Simulation summary

According to GGA-PBEsol, Pt₂NiSn (space group P4/mmm, #123) (remark: doubtful: the average over energy may be far from the value at the Fermi level itself, and can even change the other way) has a near-Fermi-level density of states (DOS, window half-width ≈ 0.4 eV) of 0.498 states/eV per atom.
At the r2SCAN+D3(BJ) level, NbMo₃S₇Se (space group Cm, #8) shows a near-Fermi-level density of states (DOS, window half-width ≈ 0.4 eV) of 0.279 states/eV per atom.
At the GGA-PBEsol level, GePb₅C₅Sn (space group Pmm2, #25) shows a near-Fermi-level density of states (DOS, window half-width ≈ 0.4 eV) of 0.180 states/eV per atom.
According to LDA, Nb8Co4SnSb3 (space group Cm) (-1.2% biaxial strain in the (100) plane) has a near-Fermi-level density of states (DOS, window half-width ≈ 0.4 eV) of 0.851 states/eV per atom.
According to GGA-PBEsol, MnRh5Ga6 (space group Immm) (on the lattice of MnCo5Ga6) has a near-Fermi-level density of states (DOS, window half-width ≈ 0.4 eV) of 0.316 states/eV per atom.
At the r2SCAN+rVV10 level, Ni₆Pd₂Sn₃Sb (space group Pmm2, #25) (-0.5% strain applied along the [001] axis) shows a near-Fermi-level density of states (DOS, window half-width ≈ 0.4 eV) of 0.608 states/eV per atom, a total energy per atom referenced to zero strain of 0.166 meV/atom and an applied uniaxial stress (σ > 0 for tension) of -0.719 GPa.
According to GGA-PBEsol, ZrTaCSn (space group P3̄m1, #164) has a near-Fermi-level density of states (DOS, window half-width ≈ 0.4 eV) of 0.388 states/eV per atom.
According to SCAN, In5Zn (space group Pmma) (on the lattice of Mg5Zn) has a near-Fermi-level density of states (DOS, window half-width ≈ 0.4 eV) of 0.421 states/eV per atom.
According to r²SCAN, Ca₂PtRhSi₂ (space group P2₁/m, #11) (-0.75% biaxial strain parallel to (001)) has a near-Fermi-level density of states (DOS, window half-width ≈ 0.4 eV) of 0.512 states/eV per atom, a total energy per atom referenced to zero strain of 0.985 meV/atom and a mean in-plane normal stress in the tension-positive convention of -0.969 GPa.
At the MGGAC level, ordered VSnS₁.₅Se₂.₅ (space group P3m1, #156) (ferromagnetic configuration) shows a near-Fermi-level density of states (DOS, window half-width ≈ 0.4 eV) of 0.361 states/eV per atom, a near-EF spin polarization of 72.17 % and a largest local magnetic moment (spin contribution) of 1.541 μB.
At the OFR2 level, Sr3Cu2Fe2O5S2 (space group I4/mmm) shows a near-Fermi-level density of states (DOS, window half-width ≈ 0.4 eV) of 0.332 states/eV per atom, a near-EF spin polarization of -20.32 % and a largest local magnetic moment (spin contribution) of 3.486 μB.
At the SOGGA level, Mn₂Co₃Zn (space group P3̄m1, #164) shows a near-Fermi-level density of states (DOS, window half-width ≈ 0.4 eV) of 0.990 states/eV per atom, a near-EF spin polarization of 56.46 % and a largest local magnetic moment (spin contribution) of 2.502 μB.
At the GGA-PBEsol level, BeHgGe₂As₄ (space group Fmm2, #42) shows a near-Fermi-level density of states (DOS, window half-width ≈ 0.4 eV) of 0.114 states/eV per atom.
At the PBEsol+SOC level, PdAg3Au3In5 (space group P3m1) shows a near-Fermi-level density of states (DOS, window half-width ≈ 0.4 eV) of 0.390 states/eV per atom.
According to r²SCAN, TaTiSn₂Se₈ (space group C2/m, #12) has a near-Fermi-level density of states (DOS, window half-width ≈ 0.4 eV) of 0.342 states/eV per atom.
According to r²SCAN, UIrPb₂ (space group Immm, #71) (remark: doubtful: it relaxed to a cell whose proportions differ from the given one's by over 8%) has a near-Fermi-level density of states (DOS, window half-width ≈ 0.4 eV) of 0.802 states/eV per atom, a near-EF spin polarization of 28.29 % and a largest local magnetic moment (spin contribution) of 2.953 μB.
According to LDA, ordered TaSe₀.₂₅S₂.₇₅ (space group Pm, #6) (-1% biaxial strain parallel to (010)) has a near-Fermi-level density of states (DOS, window half-width ≈ 0.4 eV) of 0.165 states/eV per atom.
At the AM05 level, CaY3Al8 (space group R3m) (-3% biaxial strain in the (0001) plane, other dimensions held) shows a near-Fermi-level density of states (DOS, window half-width ≈ 0.4 eV) of 0.533 states/eV per atom.
According to GGA-PBEsol, W₃GaC₂ (space group P6₃/mmc, #194) (-0.8% biaxial strain parallel to (0001)) has a near-Fermi-level density of states (DOS, window half-width ≈ 0.4 eV) of 0.603 states/eV per atom, a total energy per atom referenced to zero strain of 2.466 meV/atom and a mean in-plane normal stress in the tension-positive convention of -3.591 GPa.
At the LDA level, Hf2MnNi3 (space group R-3m) (spins up-up-down-down) shows a near-Fermi-level density of states (DOS, window half-width ≈ 0.4 eV) of 1.103 states/eV per atom and a largest local magnetic moment (spin contribution) of 1.467 μB.
At the GGA-PBEsol level, ordered Mg₀.₅Zn₀.₅LaIn (space group Cmme, #67) (remark: doubtful: it relaxed to a cell whose proportions differ from the given one's by over 8%) shows a near-Fermi-level density of states (DOS, window half-width ≈ 0.4 eV) of 0.935 states/eV per atom, an arithmetic mean of the Voigt and Reuss shear moduli of 22.38 GPa, a VRH-averaged elastic modulus E of 58.31 GPa, a highest Γ-point phonon frequency of the simulation cell of 272.6 1/cm, an energy per atom referenced to the Immm atomic arrangement of 13.54 meV/atom and a polycrystalline Poisson's ratio ν (Hill average) of 0.302.
At the r²SCAN level, WTiTa₂O₈ (space group Cm, #8) (cell parameters taken from WTiV₂O₈) shows a near-Fermi-level density of states (DOS, window half-width ≈ 0.4 eV) of 0.174 states/eV per atom.
At the HSE06+D3(BJ) level, CuSn₂Zn₃O₆ (space group P4mm, #99) (remark: doubtful: a missing or small moment may come from starting with too little spin, or none) shows a near-Fermi-level density of states (DOS, window half-width ≈ 0.4 eV) of 0.172 states/eV per atom.
At the GGA-PBEsol level, PtPdIr₆Si₄ (space group Pm, #6) shows a near-Fermi-level density of states (DOS, window half-width ≈ 0.4 eV) of 0.486 states/eV per atom.